Simulation summary

Crystal & Space group & Functional & Excess enthalpy over a mechanical mixture of P-3m1 ScAgTe2 and P-3m1 ScAgSe2 [meV atom⁻¹] \\
\hline
Sc3Ag3TeSe5 & P31m & SCAN+rVV10 & 4.371 \\